{"formula": "Ta8In", "sg": "I4/mmm", "xc": "DFT-PBEsol", "DOS within ~0.2 eV of E_F [states/eV per atom]": 0.960}
{"formula": "BaAg2AlSe4", "sg": "I-42m", "xc": "DFT-PBEsol", "mean atomic volume [Å3/atom]": 25.0}
{"formula": "Y3Pt2Hg3", "sg": "P-62m", "xc": "BEEF-vdW", "formation energy per atom [eV atom⁻¹]": -0.74}
{"formula": "Ru2CoPt4Cu", "sg": "P4/mmm", "xc": "HISS", "calculated VBM–CBM gap [eV]": 0.00}
{"formula": "PbCd2STe2", "sg": "Imm2", "case": "+1.5% biaxial strain in the (001) plane, other dimensions held", "xc": "DFT-HSE06", "calculated lowest direct band-gap energy E_dir [eV]": 1.865, "energy difference ΔE with respect to the unstrained lattice [meV atom⁻¹]": 3.421, "⟨σ_∥⟩ (tension positive) [GPa]": 1.156}
{"formula": "CrTiN2", "sg": "Cm", "xc": "OFR2", "remark": "doubtful: it includes the strain energy of another functional's geometry", "formation energy per atom [eV atom⁻¹]": -1.27}
{"formula": "C10H12O8", "sg": "P-1", "xc": "rVV10", "remark": "doubtful: the cell isn't fully relaxed", "CBM effective mass [m_e]": 5.13}
{"formula": "HfSnO4", "sg": "I-4m2", "xc": "RPA@r2SCAN", "formation energy per atom [eV atom⁻¹]": -2.76}
{"formula": "BaSrPt2Al3", "sg": "Cm", "xc": "DFT-PBEsol", "DOS within ~0.2 eV of E_F [states/eV per atom]": 0.475}
{"formula": "CdCrRh4Ga2", "sg": "P4/mmm", "xc": "HISS", "maximum spin magnetic moment on a single atom [Bohr magnetons]": 3.256}
{"formula": "Nb3GaN", "sg": "Cmcm", "xc": "DFT-r2SCAN", "a-axis length [Å]": 3.301, "b-axis length [Å]": 10.56, "lattice constant c [Å]": 8.327, "mass per unit volume [g/cm³]": 8.293, "average nearest-neighbour interatomic distance [Å]": 2.270}
{"formula": "ordered ZnSe0.125Te0.875", "sg": "Pmm2", "xc": "DFT-PBEsol", "threshold energy for strong absorption (10 per micrometer) [eV]": 2.405, "optical reflectance for 589 nm light [%]": 31.40, "589 nm refractive index": 3.530, "193 nm refractive index": 1.450}
{"formula": "Cd3MgS2Te2", "sg": "R3m", "xc": "DFT-PBEsol", "lowest q = 0 optical phonon frequency ν_opt (minus sign if imaginary) [1/cm]": 24.63}
{"formula": "Li8Cu", "sg": "C2/m", "xc": "DFT-r2SCAN", "DOS within ~0.2 eV of E_F [states/eV per atom]": 0.395}
{"formula": "MnFe", "sg": "P6mm", "xc": "DFT-PBEsol", "remark": "doubtful: the cells may be in different spin or electronic states, so their differences needn't come from the stated change", "relative energy E_rel (reference: P-3m1 ordering) [meV atom⁻¹]": 20.98}
{"formula": "Ca2Au3As4", "sg": "P4mm", "xc": "BLYP", "DOS within ~0.2 eV of E_F [states/eV per atom]": 0.450}